Calculated properties

## NbSe2, Bi substituting for Nb in a sheet, 25% Bi
PBE results
remark: doubtful
near-Fermi-level density of states (DOS, window half-width ≈ 0.4 eV): 0.530 states/eV per atom

## TiVO4 (Cmmm), neutral v_Ti, supercell size: 24 atoms
RPBE results
remark: doubtful: the average over energy may be far from the value at the Fermi level itself, and can even change the other way
near-Fermi-level density of states (DOS, window half-width ≈ 0.4 eV): 0.053 states/eV per atom

## CoIr (P4/nmm)
r²SCAN results
near-Fermi-level density of states (DOS, window half-width ≈ 0.4 eV): 0.990 states/eV per atom
spin polarisation of the electronic states near the Fermi level: -43.41 %
highest spin moment of any atom: 2.108 μ_B

## TiVP2Te6 (C2)
r2SCAN+rVV10 results
near-Fermi-level density of states (DOS, window half-width ≈ 0.4 eV): 0.397 states/eV per atom
spin polarisation of the electronic states near the Fermi level: -4.17 %
highest spin moment of any atom: 2.196 μ_B

## Na2Ti2Sb2O (I4/mmm), Li substituting for Na, 1 in 10
r2SCAN+rVV10 results
near-Fermi-level density of states (DOS, window half-width ≈ 0.4 eV): 0.442 states/eV per atom

## Sr2ZrRuO6 (I4/m), N substituting for O (6-fold site), 16.7% N
LDA results
near-Fermi-level density of states (DOS, window half-width ≈ 0.4 eV): 0.515 states/eV per atom
spin polarisation of the electronic states near the Fermi level: 3.15 %
net spin magnetisation per cell: 0.954 μ_B
highest spin moment of any atom: 0.551 μ_B

## AlCu (P63/mmc), Au_Cu, x_Au = 5.56%
r²SCAN results
near-Fermi-level density of states (DOS, window half-width ≈ 0.4 eV): 0.213 states/eV per atom

## B2 YCu, La_Y, x_La = 12.5%
r²SCAN results
near-Fermi-level density of states (DOS, window half-width ≈ 0.4 eV): 0.660 states/eV per atom

## YSc3Cu4 (Im-3m)
LDA results
near-Fermi-level density of states (DOS, window half-width ≈ 0.4 eV): 0.762 states/eV per atom
energy of mixing ΔE_mix (reference states: YCu and ScCu, both in space group Pm-3m): 21.86 meV atom⁻¹

## Co2NiRhAg4Cu8 (P4mm)
PBEsol results
near-Fermi-level density of states (DOS, window half-width ≈ 0.4 eV): 0.831 states/eV per atom
spin polarisation of the electronic states near the Fermi level: -47.35 %
highest spin moment of any atom: 1.530 μ_B
energy of mixing ΔE_mix (reference states: CoNiAg2Cu4 and CoRhAg2Cu4, both in space group P4/nmm): 3.052 meV atom⁻¹

## Ti2ZrS3Se3 (P3m1), As substituting for Se (site 1 of 3), 16.7% As
LDA+SOC results
near-Fermi-level density of states (DOS, window half-width ≈ 0.4 eV): 0.374 states/eV per atom

## TiP-type zirconium monoarsenide, neutral B_i, supercell size: 32 atoms
r2SCAN+D3(BJ)+SOC results
near-Fermi-level density of states (DOS, window half-width ≈ 0.4 eV): 0.417 states/eV per atom

## FeNiN (P4/mmm)
r²SCAN results
near-Fermi-level density of states (DOS, window half-width ≈ 0.4 eV): 0.644 states/eV per atom
spin polarisation of the electronic states near the Fermi level: -20.06 %
highest spin moment of any atom: 2.820 μ_B

## LaPdGa3 (I-4m2), neutral Pd vacancy, 25-atom cell
LDA results
near-Fermi-level density of states (DOS, window half-width ≈ 0.4 eV): 0.421 states/eV per atom

## TiTa2AlC2 (P3m1), Nb_Ta (site 2 of 4), x_Nb = 25%
WC results
near-Fermi-level density of states (DOS, window half-width ≈ 0.4 eV): 0.337 states/eV per atom

## TaSi4C5 (Imm2), P_Si (site 2 of 2), x_P = 25%
r2SCAN+SOC results
near-Fermi-level density of states (DOS, window half-width ≈ 0.4 eV): 0.208 states/eV per atom

## WAl4 (I4/m)
rSCAN results
near-Fermi-level density of states (DOS, window half-width ≈ 0.4 eV): 0.427 states/eV per atom

## Ga3AlN3P (P3m1), S_N (next to 1 Al and 3 Ga), 1-in-12 replacement
PBEsol results
near-Fermi-level density of states (DOS, window half-width ≈ 0.4 eV): 0.095 states/eV per atom

## S-MgCuAl2, neutral H_i, supercell size: 32 atoms
LDA results
near-Fermi-level density of states (DOS, window half-width ≈ 0.4 eV): 0.256 states/eV per atom

## LaY (P3m1)
rSCAN results
near-Fermi-level density of states (DOS, window half-width ≈ 0.4 eV): 1.474 states/eV per atom

## GaB2AsSb2 (P3m1)
LDA results
near-Fermi-level density of states (DOS, window half-width ≈ 0.4 eV): 0.171 states/eV per atom

## RuNbO4 (Cmmm), neutral V_O (next to 1 Nb and 2 Ru), supercell size: 24 atoms
r²SCAN results
near-Fermi-level density of states (DOS, window half-width ≈ 0.4 eV): 0.480 states/eV per atom

## delta-AuSn (P63/mmc), neutral Sn vacancy, 32-atom cell
revPBE results
remark: doubtful
near-Fermi-level density of states (DOS, window half-width ≈ 0.4 eV): 0.388 states/eV per atom

## palladium (Fm-3m)
LDA results
remark: doubtful
near-Fermi-level density of states (DOS, window half-width ≈ 0.4 eV): 1.547 states/eV per atom